Calculated properties

compound	system	method	remark	interatomic distance between the reacting hydrogen and nitrogen atoms at the transition state [Å]	interatomic distance between the reacting hafnium and oxygen atoms at the transition state [Å]	interatomic distance between the reacting oxygen and hydrogen atoms at the transition state [Å]	interatomic distance between the reacting hafnium and nitrogen atoms at the transition state [Å]
amorphous HfO₂ with 6.7×10¹⁴ OH/cm²	reaction O-H* + HfCp(NMe2)3 → O-Hf(C5H5)(NMe2)2* + HNMe2 (HfCp(NMe2)3 = (cyclopentadienyl)tris(dimethylamido)hafnium) at a full inhibitor layer of aniline (bound by aniline + OH* → C6H6N* + H2O; 4.2 per nm²), less one molecule per cell,, surface cell area 1.19 nm²	r2SCAN+rVV10	a surface atom is drawn up, over an unknown barrier; an unconfirmed saddle; one patch of a glass that a learned potential made	1.06	3.18	1.59	2.32